DFT results

YNi4Zn (space group Cmmm) | DFT (r2SCAN) | crystal density: 7.86 g cm⁻³ | formation energy with respect to competing phases: -7 meV per atom | cohesion energy: 4.39 eV atom⁻¹ | Fermi-level density of states: 0.68 per eV per atom
Zn4Ga6O12S (space group I-43m) | hybrid DFT (HSE06) | computed Eg^dir: 4.02 eV | computed band-gap energy (incl. SOC): 4.01 eV
LaNi7Pt48Zn7Al (space group F-43m) | DFT (r2SCAN) | atomic volume: 15 A^3/atom
CsCuTiSeS2 (space group Cmcm) | r²SCAN+rVV10 | formation energy per atom: -1.2 eV atom⁻¹